formula & system & functional & remark & lowest-energy charge state when the Fermi level lies at the monolayer WSe$_2$ valence-band edge [e] & energetically most favourable defect charge with the Fermi level at the CB edge of a single WSe$_2$ layer [e] \\
\hline
Se vacancy with added 2 H near the interface of amorphous Al2O3 on monolayer WSe2 & 1.6 Å from interface 1 in monolayer WSe$_2$ & HISS & one site in one model; shallow levels aren't counted; includes a wider rearrangement of the stack & 2 & -2 \\